DFT results

O dangling bond (backed by one Si) with added H near the interface of amorphous SiO2 on monolayer MoS2, at a depth of 3.4 Å in amorphous SiO2 from interface 2 by HSE06+D3(BJ) (remark: one site in one model; a lower structure may be missing; this method missed its lab check) -> ΔE of passivation with a H2 molecular reference at EF = E_midgap(1L MoS2), negative = exothermic -3.06 eV